Simulation summary

When SnGe₃Se₂Te₂ (Pm, no. 6) (ε_biax = -3% in the (001) plane, all other strains zero) is calculated with LDA, the energy relative to the unstrained structure is 19.80 meV atom⁻¹ and the ⟨σ∥⟩ (tension positive) is -4.449 GPa. When NiPd₂CoFe₂ (Amm2, no. 38) (uniaxially strained by +1.5% along [010]) is calculated with EAM (force field), the V/N is 12.7 Å³/atom. We ran PBE0@PBE on an ultrathin sheet of tungsten(IV) sulfide (WS₂) and found that its E_vac − E_CBM is 3.33 eV. When Cu₃InO₂ (P2, no. 3) (uniaxially strained by +1.2% along [100]) is calculated with PET-MAD-S 1.6 (machine-learned potential), the energy relative to the unstrained structure is 0.146 meV atom⁻¹ and the uniaxial stress (+ tensile, − compressive) is 0.263 GPa. We ran PBEsol on Cd₆S₅Te (P3m1, no. 156) (under biaxial strain of -1.5% in the (0001) plane) and found that its energy relative to the unstrained structure is 3.953 meV atom⁻¹ and its ⟨σ∥⟩ (tension positive) is -1.438 GPa. When SnZn₆O₈ (Fm-3m, no. 225) is calculated with r2SCAN, the formation energy from the elements is -1.54 eV per atom. When Ti3Cu2Ag (Pmmn) is calculated with PW91, the V/N is 15.3 Å³/atom. We ran PBE+D3(BJ) on Sn₂TiS₄Se₂ (P-3m1, no. 164) (ε_biax = +1.6% in the (0001) plane, all other strains zero) and found that its nearest-neighbor distance averaged over all atoms is 2.581 Å, its minimum first-shell distance around Sn is 2.595 Å and its largest Sn–ligand distance in the first coordination shell is 2.691 Å.